DFT results

GGA-PBEsol run on GeHfO3 [R3m, No. 160] finished: lowest zone-centre optic mode frequency (negative when imaginary) = 160.9 cm-1, mean high-frequency relative permittivity = 4.926, isotropic average of the lattice thermal conductivity tensor at 300 K = 8.288 W/mK, lattice thermal conductivity perpendicular to the c axis at 300 K = 9.314 W/mK, c-axis κ_lat at 300 K = 6.238 W/mK, average lattice thermal conductivity of the isotopically pure crystal at 300 K = 8.366 W/mK
GGA-PBEsol run on Au6AgPd [Cmmm], on the lattice of Au6LiAg finished: lowest zone-centre optic mode frequency (negative when imaginary) = 60.61 cm-1
PET-OMat-S (machine-learned potential) run on CsCl-type CoSi [Pm-3m], -2.25% biaxial strain in the (001) plane, other dimensions held finished: lowest zone-centre optic mode frequency (negative when imaginary) = 296.9 cm-1
PET-OMAD-S (machine-learned potential) run on TiWVC3 [P3m1] finished: lowest zone-centre optic mode frequency (negative when imaginary) = 104.2 cm-1
GGA-PBEsol run on CsBaAs [P4/nmm, No. 129] finished: lowest zone-centre optic mode frequency (negative when imaginary) = 35.22 cm-1
HSE run on InSi2 [R-3m, No. 166] finished: lowest zone-centre optic mode frequency (negative when imaginary) = 34.30 cm-1
SevenNet-0+D3(BJ) (machine-learned potential) run on Mg2MnHgTe4 [P3m1, No. 156], on the lattice of Mg2CdHgTe4 finished: lowest zone-centre optic mode frequency (negative when imaginary) = 17.92 cm-1
GGA-PBEsol run on corundum-type In2O3, +1.5% biaxial strain in the (11-20) plane, other dimensions held finished: lowest zone-centre optic mode frequency (negative when imaginary) = 116.8 cm-1
rVV10 run on Pt3Se4Te2 [P-3m1, No. 164] finished: lowest zone-centre optic mode frequency (negative when imaginary) = 25.03 cm-1
PET-OMAD-S (machine-learned potential) run on ordered ZnSe0.6Te0.4 [R3m, No. 160] finished: lowest zone-centre optic mode frequency (negative when imaginary) = 29.71 cm-1, isotropic average of the lattice thermal conductivity tensor at 300 K = 9.823 W/mK, lattice thermal conductivity perpendicular to the c axis at 300 K = 10.77 W/mK, average lattice thermal conductivity of the isotopically pure crystal at 300 K = 10.20 W/mK
r²SCAN run on HfZr2O [Cmmm, No. 65], on the lattice of HfTi2O finished: lowest zone-centre optic mode frequency (negative when imaginary) = 174.1 cm-1, λep = 0.277, 300 K electron mean free path = 11.09 nm
MACE-MPA-0 (machine-learned potential) run on ScSbSe [P4/nmm, No. 129], +3% uniaxial strain along [001] finished: lowest zone-centre optic mode frequency (negative when imaginary) = 52.42 cm-1
PET-OMat-S (machine-learned potential) run on Cd3FeCu2O6 [C2/m, No. 12] finished: lowest zone-centre optic mode frequency (negative when imaginary) = -166.5 cm-1
GGA-PBEsol run on BeCdGe2As4 [I-4], -1% uniaxial strain along [001] finished: lowest zone-centre optic mode frequency (negative when imaginary) = 62.86 cm-1
HSE run on PtCu3Ag2 [P-3m1, No. 164] finished: lowest zone-centre optic mode frequency (negative when imaginary) = 39.29 cm-1
r2SCAN+D3(BJ) run on Sb3InSe2S2Te2 [Cm, No. 8] finished: lowest zone-centre optic mode frequency (negative when imaginary) = 37.71 cm-1
SevenNet-0 (machine-learned potential) run on AuAgCl6 [P312] finished: lowest zone-centre optic mode frequency (negative when imaginary) = 25.83 cm-1
PET-MAD-S 1.6 (machine-learned potential) run on LaScRh [P4/nmm, No. 129] (remark: doubtful: it relaxed to a cell whose proportions differ from the given one's by over 8%) finished: lowest zone-centre optic mode frequency (negative when imaginary) = 37.82 cm-1
HSE run on CaPdAlSi2 [I-4m2, No. 119], +3.6% biaxial strain in the (100) plane, other dimensions held finished: lowest zone-centre optic mode frequency (negative when imaginary) = 57.95 cm-1
HSE run on MnP-type NiSi [Pnma, No. 62], -2% uniaxial strain along [100] finished: lowest zone-centre optic mode frequency (negative when imaginary) = 156.7 cm-1
r²SCAN run on Ga2B2As3Sb [R3m, No. 160], on the lattice of Ga2B2P3Sb finished: lowest zone-centre optic mode frequency (negative when imaginary) = 48.34 cm-1
GGA-PBEsol run on SrNbNO2 [I4cm, No. 108], +1% uniaxial strain along [110], other dimensions held finished: lowest zone-centre optic mode frequency (negative when imaginary) = 77.77 cm-1
GGA-PBEsol run on MgTiPdIn [F-43m, No. 216] finished: lowest zone-centre optic mode frequency (negative when imaginary) = 76.56 cm-1
PET-OMat-S (machine-learned potential) run on Mg5HgO6 [P2/m] finished: lowest zone-centre optic mode frequency (negative when imaginary) = 81.42 cm-1, isotropic average of the lattice thermal conductivity tensor at 300 K = 3.648 W/mK, average lattice thermal conductivity of the isotopically pure crystal at 300 K = 3.685 W/mK
optPBE-vdW run on HfAlSe [P4/nmm] finished: lowest zone-centre optic mode frequency (negative when imaginary) = 79.71 cm-1
GGA-PBEsol run on GeB2ZrS3O3 [P1, No. 1] finished: lowest zone-centre optic mode frequency (negative when imaginary) = 54.45 cm-1, mean high-frequency relative permittivity = 5.573, mean long-wavelength refractive index = 2.361
MACE-MPA-0 (machine-learned potential) run on Co3Zn [P4/mmm, No. 123] finished: lowest zone-centre optic mode frequency (negative when imaginary) = 136.3 cm-1
MACE-MPA-0 (machine-learned potential) run on HfNbRuCu [Pmmm] finished: lowest zone-centre optic mode frequency (negative when imaginary) = -51.63 cm-1
rVV10 run on VS2 [R3m], -1.2% uniaxial strain along [1-100] finished: lowest zone-centre optic mode frequency (negative when imaginary) = 197.9 cm-1
r²SCAN run on TaAu4 [I4/m, No. 87] finished: lowest zone-centre optic mode frequency (negative when imaginary) = 75.62 cm-1
GGA-PBEsol run on InGaZnO4 [R3m, No. 160], +2% uniaxial strain along [0001] finished: lowest zone-centre optic mode frequency (negative when imaginary) = 85.99 cm-1, isotropic average of the lattice thermal conductivity tensor at 300 K = 20.77 W/mK, lattice thermal conductivity perpendicular to the c axis at 300 K = 23.30 W/mK, c-axis κ_lat at 300 K = 15.71 W/mK, average lattice thermal conductivity of the isotopically pure crystal at 300 K = 21.18 W/mK
PET-OMAD-S (machine-learned potential) run on ordered InP0.2As0.8 [I-4m2, No. 119] finished: lowest zone-centre optic mode frequency (negative when imaginary) = 43.40 cm-1, isotropic average of the lattice thermal conductivity tensor at 300 K = 17.21 W/mK, lattice thermal conductivity perpendicular to the c axis at 300 K = 19.12 W/mK, average lattice thermal conductivity of the isotopically pure crystal at 300 K = 17.24 W/mK [observed: InP0.2As0.8 (alloy, F-43m): thermal conductivity 0.15 W/(cm K) (polycrystal, 300 K, melt-grown)]